* As2BeCs2 [#15]: HSEsol V/N 31.6 Å³/atom
* LiO6P2Rb [#5]: HSE06 calculated energy gap 7.32 eV
* Ca4O5V [#166]: r2SCAN+U+rVV10 formation energy per atom -3.06 eV atom⁻¹
* Li2MnO2 [#71]: PBE maximum magnetic moment on an individual atom 2.48 Bohr magnetons, volume magnetization μ0M 0.00 T, energy by which FM order is favored over the best competing order -73.4 meV per magnetic atom
* CoNi3H [Pm-3m]: r²SCAN formation energy per atom 0.06 eV atom⁻¹
* AlF5Sr [#11]: r²SCAN net magnetic moment μ 0.00 μB/atom
* BaF6Ge [#166]: PBE ρ 4.61 g/cm3, energy above the convex hull of competing phases -149 meV/atom, cohesion energy 4.65 eV atom⁻¹ [measured: density = 4.56 g/cm³]
* AuF4Rb2 [#15]: r²SCAN ρ 5.08 g/cm3, energy above the convex hull of competing phases 71 meV/atom, cohesion energy 3.34 eV atom⁻¹
* K2LiScSb2 [Ibam]: HSE06 calculated energy gap 1.47 eV
* SrMg2Bi2 [P-3m1]: PBE ρ 5.63 g/cm3, energy above the convex hull of competing phases -144 meV/atom, cohesion energy 2.53 eV atom⁻¹
* Mn4Rh3Te4 [#38]: r2SCAN+rVV10 calculated energy gap 0.00 eV
* K3O8P2Sc [#147]: r2SCAN+rVV10 calculated energy gap 4.99 eV